{"formula": "MgZnO2", "sg": "Pmmn", "xc": "DFT-HSE06", "calculated bandgap energy [eV]": 4.2, "measured": "Mg0.5Zn0.5O (alloy): band gap = 4.5 eV (film, metastable solid solution)"}